Calculated properties

The reaction [C6H5N]H* + AlH3(NMe3) → [C6H5N]AlH2(NMe3)* + H2 (AlH3(NMe3) = trihydrido(trimethylamine)aluminium) at a full inhibitor layer of aniline (bound by aniline → C6H6N* + ½ H2; 4.5 per nm²), less one molecule per cell, on bare TiN(100) surface (surface cell area 1.78 nm²) was studied in r2SCAN+rVV10, where its Bader charge of the reacting Al atom at the transition state equals 2.43 e.